With GGA-PBEsol, we obtain for Ba2HfZrO6 (P4/mmm) (-1.5% uniaxial strain along [110], other dimensions held) (remark: without LO-TO splitting) a highest phonon wavenumber at q = 0 (without LO–TO splitting) of 736 cm⁻¹.